| compound | symmetry | system | theory | remark | result |
|---|---|---|---|---|---|
| orthorhombic ZrAl | Cmcm, No. 63 | substitutional Al on the Zr sublattice paired with a single Zr vacancy | GGA-PBEsol | the same calculation in r2SCAN missed its lab check on diffusion in compounds; its lowest form is Al vacancy plus 2 × Al on Zr's site; a lower path may exist | migration barrier (along b) 1.96 eV; activation energy of diffusion, formation plus migration (along b, stoichiometric crystal at 300 °C) 5.61 eV; saddle-point energy relative to the unreconstructed defect (along b) 1.78 eV |
| amorphous InGaZnO4 (cooled at 270 K/ps) | - | H atom (neighbours Ga at 1.57 Å (which has 3 O), In at 2.35 Å (5 O); nearest O at 2.48 and 2.73 Å) at an O vacancy holding two H (charge +2; as one H on metal and a hydroxyl; the missing O was bonded to 2 In and 1 Ga; nearest metals Ga at 1.8 Å, In at 2.4 Å, Zn at 2.9 Å, In at 3.0 Å and In at 3.7 Å) | r²SCAN | such values missed their lab check, which had only other elements; a learned potential made the glass | quadrupole coupling C_Q of ²H 0.086 MHz; field-gradient asymmetry η 0.02 |
| unsupported (-111) nanosheet comprising 5 cationic layers of m-ZrO2 (P21/c) | - | NH3 coverage of 3 per 44 Å² on each side | PBEsol on r2SCAN+rVV10 geometries | not checked against measurements | surface energy (mean of both faces, relative to the crystal and free NH3 at 0 K) 0.2 J/m2; energy relative to the bulk monoclinic (P21/c) phase and free NH3 at 0 K 48.0 meV per cation; energy change from the bare film (per NH3 taken up, negative if favorable) -0.839 eV |
| α-quartz SiO2 | P3221 | C on O's site next to C on O's site, charge +1, spin 1/2, about C1 symmetry, nucleus: Si with 3 O at 1.60 to 1.61 Å and 1 C at 1.87 Å, 1.87 Å from the atom with the most spin | HSE | this charge is never the stable one | net spin on the atom (in its Voronoi cell) 0.029 electrons; net s spin on the atom (in its PAW sphere) 0.004 electrons; net p spin on the atom (in its PAW sphere) 0.009 electrons; net d spin on the atom (in its PAW sphere) 0.006 electrons |
| hydroxylated wz-ZnO(0001) with 5.6 bridging OH per nm² | - | reaction O-ZnEt* + O3 → O-Zn(OOOEt)* (oxidant's insertion; following O-H* + ZnEt2 → O-ZnEt* + C2H6; the grafted Zn is bonded to one O and one OH of the surface), 1.08 nm² supercell | r2SCAN+rVV10 | an electron probably moves on adsorption; its electronic state is in doubt; the polar slab has an unscreened field; the surface has already gained unpaired spins | zero-point correction to the activation barrier (from the adsorbed state) -0.05 eV; zero-point correction to the adsorption energy before reaction 0.03 eV |
| 4H-SiC (P63mc) with As on 6.25% of the Si sites (3.0×10²¹ cm⁻³) | - | periodic array of neutral dopants, site beside 4 C (quasi-cubic), at the undoped r2SCAN lattice, site symmetry 3m, no spin-orbit coupling | LAK on r2SCAN geometries | not checked against measurements; another form is close in energy, and other methods may prefer it | Fermi level above the conduction band edge (undoped host with as many electrons in rigid bands) 0.533 eV; density of states at the Fermi level (undoped host with as many electrons in rigid bands) 1.1e+22 per eV per cm³ |
| B1 ZrN | - | hydrogen-for-nitrogen substitution (H_N) | GGA-PBEsol | not checked against measurements | isotropic principal value of the elastic dipole (positive if it expands the crystal) 0.0 eV |
| hydroxylated monoclinic HfO2(-111) with 2.3×10¹⁴ cm⁻² terminal and 2.3×10¹⁴ cm⁻² bridging OH groups | - | reaction O-H* + O-Hf(C5H5)(NMe2)2* → (O)2Hf(C5H5)(NMe2)* + HNMe2 (later ligand exchange; following O-H* + HfCp(NMe2)3 → O-Hf(C5H5)(NMe2)2* + HNMe2; the grafted Hf is bonded to two O of the surface), 1.31 nm² supercell | r2SCAN+rVV10 | this method missed its lab check on barriers; a higher saddle may lie on the way | activation barrier 0.90 eV; reverse barrier (from the adsorbed products) 0.55 eV; overall barrier (largest rise from any state to a later one, desorption included) 0.96 eV |
| amorphous Si3N4 surface with 4.3 NH2 nm⁻² and 4.3 NH nm⁻² | - | (benzene)(1,3-cyclohexadiene)ruthenium adsorbed, surface cell area 1.16 nm² | transition-state theory on HSE06-D3(BJ)//r2SCAN+rVV10 | not checked against measurements; one patch of a glass that a learned potential made; the slab has a lower form | Arrhenius activation energy of molecular desorption (250 °C) 0.91 eV; log10 of the rate constant of molecular desorption in s⁻¹ (150 °C) 7.0; log10 of the rate constant of molecular desorption in s⁻¹ (250 °C) 9.2; log10 of the rate constant of molecular desorption in s⁻¹ (350 °C) 10.6; log10 of the rate constant of molecular desorption in s⁻¹ (450 °C) 11.5 |
| HfO2 in the polar orthorhombic Pca2_1 structure with Al replacing 3.12% and Gd replacing 3.12% of the cations, charge-balanced by vacancies on 1.56% of the O sites | - | zero external stress, one Hf30AlGdO63 SQS supercell, one domain, index 1 for the long axis and 3 for the polar axis, pointing along P relative to fluorite | GGA-PBEsol | not checked against measurements | elastic constant C44 82 GPa; elastic constant C55 77 GPa; elastic constant C66 117 GPa |
| Ru(0001) (clean surface) | - | MoCl5 adsorbed on a full inhibitor layer of acetic acid (bound by AcOH → C2H3O2* + ½ H2; 7.6 per nm²), less one molecule per cell,, surface cell area 1.57 nm² | r2SCAN+rVV10 | the adsorbed precursor is ionized, so this holds only at about one per cell | shortest distance from the molecule's Cl to an inhibitor's H 2.55 Å; height of the precursor's Mo above the undisturbed layer's top heavy atom 2.3 Å; net Bader charge of the adsorbed molecule -0.81 e |
| dissociation of adsorbed AlCl3 into adsorbed AlCl2 and Cl on Cu(111) | - | - | harmonic transition-state theory on rev-vdW-DF2 | this method missed its lab check on barriers | log10 of the forward rate constant in s⁻¹ (200 °C) 10.4; log10 of the forward rate constant in s⁻¹ (300 °C) 10.7; log10 of the forward rate constant in s⁻¹ (400 °C) 11.0; log10 of the backward rate constant in s⁻¹ (300 °C, per site at unit coverages) 11.8; log10 of the reaction probability per collision from the gas (300 °C) 0.0 |
| wurtzite-type AlN(0001) capacitor with C-terminated TiC(111) electrodes at zero bias | - | film: 8 cation layers, single domain, electrodes: cubic (B1) TiC strained to film, interfaces: abrupt | PBEsol in Quantum ESPRESSO on r2SCAN+rVV10 geometries | the same calculation in HSE06 missed its lab check | electron barrier (interface that the polarization points away from) 1.02 eV; electron barrier (interface that the polarization points toward) 3.45 eV; hole barrier (interface that the polarization points away from) 3.25 eV; hole barrier (interface that the polarization points toward) 0.82 eV |
| one Li atom on free-standing monolayer h-BN with a six-atom hole (one ring) whose 6 rim atoms each carry one H | - | - | HSE06+rVV10 on r2SCAN+rVV10 geometries | the same calculation in r2SCAN+rVV10 missed its lab check | binding energy (at its deepest site, against the free atom, positive if bound) 0.22 eV; energy relative to the free atom (at the transition state for passing through) 0.36 eV; energy relative to an adatom on the pristine sheet (at its deepest site) -0.08 eV; energy relative to an adatom on the pristine sheet (at the transition state for passing through) 0.50 eV |
| polar orthorhombic (Pca21) Hf0.5Zr0.5O2 with Al on 6.25% of the cation sites and compensating vacancies on 1.56% of the O sites | - | (111) film at 0% biaxial strain, one quasi-random Hf15Zr15Al2O63 cell, uniform polarization reversal with oxygen crossing the cation planes, through Pbcm | r²SCAN | not checked against measurements | switching barrier 157.6 meV per formula unit; energy of the reversed state relative to the start, with the dopants left in place 12.2 meV per formula unit; spontaneous polarization (half the charge switched along c) 74.3 μC/cm² |
| gas-phase reaction IrH(CO)4 → IrH(CO)3 + CO | - | - | CCSD(T)//PBE0-D3(BJ) | not checked against measurements | reaction enthalpy at 298 K 92.7 kJ/mol |
| isolated Al adatom on Cl-terminated Si(100)-(2×1) (one Cl per dimer atom) | - | - | transition-state theory on rev-vdW-DF2 with r2SCAN+rVV10's prefactor | the same calculation in r2SCAN+rVV10 missed its lab check on barriers; a lower site between the capping atoms may have been missed | rate per path of hopping in the easiest direction (25 °C) 2.7e+06 s⁻¹; rate per path of hopping in the easiest direction (100 °C) 3.6e+07 s⁻¹; rate per path of hopping in the easiest direction (250 °C) 7.1e+08 s⁻¹; rate per path of hopping in the easiest direction (400 °C) 3.7e+09 s⁻¹ |
| sp²-bonded amorphous BN | - | one Xe atom, at rest in the lowest-energy site of one cell, centered 3.12 Å from the nearest atom of the pristine glass, shortest contact Xe–B 3.16 Å | r2SCAN+rVV10 | the glass is a bond-switching model | Bader charge of Xe 0.03 e; largest displacement of an atom of the glass 0.13 Å; strain energy of the glass 0.06 eV |
| hydrogenated amorphous silicon (a-Si:H) containing 10% hydrogen (H12Si108 supercell) | - | one Ne atom, at rest in the lowest-energy site of one cell, centered 2.6 Å from the nearest atom of the pristine glass, shortest contact Ne–H 2.62 Å | r2SCAN+rVV10 | a learned potential made the glass | Bader charge of Ne -0.03 e; largest displacement of an atom of the glass 0.02 Å; strain energy of the glass 0.00 eV |
| N interstitial solute at the Sigma 3 (112) symmetric tilt grain boundary with [1-10] tilt axis in CsCl-type NiAl | - | Γ = 1/0.80 atoms/nm² | r²SCAN | not checked against measurements | Rice-Wang change in the work of separation per solute atom (negative if embrittling) (solute at its most stable site on either fracture surface) -1.11 eV; change in the work of separation per area (solute at its most stable site on either fracture surface) -0.22 J/m²; free-surface segregation energy from an interstitial site in bulk NiAl (negative if bound) (solute at its most stable site on either fracture surface) -1.79 eV |
| gas-phase reaction TaF → Ta + F | - | - | ωB97M-V//PBE0-D3(BJ) | spin-orbit coupling is treated only roughly | bond dissociation enthalpy at 298 K 553.9 kJ/mol; Gibbs energy of reaction at 298 K and 1 bar 523 kJ/mol; Gibbs energy of reaction at 500 K and 1 bar 501 kJ/mol; Gibbs energy of reaction at 700 K and 1 bar 479 kJ/mol |
| bare W(110) | - | surface W atom (bonded to H and 10 W, and to C and Hf of the adsorbate; 0.1 Å above the adsorbate-free surface's top heavy atom; one of 3 alike) beside reacted HfCp2Me2 (split into C10H10Hf (on W) and 2 × CH3 (on W)), coverage 0.88 per nm² | r2SCAN on r2SCAN+rVV10 geometries | other products may be lower | Bader charge of W (ground state) -0.01 e; Bader charge of W (with the core hole, counting its charge) -0.60 e; range of the initial-state W 4f7/2 shifts over the like atoms (highest less lowest) 0.24 eV |
| gaseous Fe(CO) | - | name: carbonyliron | ωB97X-D3(BJ) | a ground state's spin is unsure; the neutral has a lower form | zero-point energy 0.181 eV |
| unimolecular decomposition of AuCl(N2)(g) to Au(N2)(g) and Cl(g) | - | - | B2GP-PLYP-D3(BJ)//ωB97X-D3(BJ) | not checked against measurements; a ligand is only loosely held, with no true bond | bond dissociation energy at 0 K 4.08 eV |